DFT results

Task: estimate the hybrid DFT (HSE06) result for YBiTeI in R-3m.
Answer: theoretical electronic band gap 0.28 eV

Q: What does hybrid DFT (HSE06) give for PON in Cc?
A: The theoretical electronic band gap is 6.72 eV.

Task: estimate the hybrid DFT (HSE06) result for Sb<sub>2</sub>S<sub>3</sub> in Pnn2.
Answer: theoretical electronic band gap 2.06 eV
In experiments on Sb2S3 (stibnite, Pnma), the band gap is 1.72 eV.

Task: estimate the DFT (r2SCAN) result for BaLaGaHfO<sub>6</sub> in I-4.
Answer: theoretical electronic band gap 4.57 eV